Calculated properties

| formula | space group | case | method | result |
|---|---|---|---|---|
| diamond-cubic germanium | No. 227 | I on a lattice site (IGe) | r2SCAN | iodine Bader net charge at a total defect charge of -1 -0.29 e |
| InAl3P4 | P-43m | I on P's site, an ordered alloy | r2SCAN | iodine Bader net charge at a total defect charge of +2 -0.74 e; iodine Bader net charge at a total defect charge of 0 -0.82 e |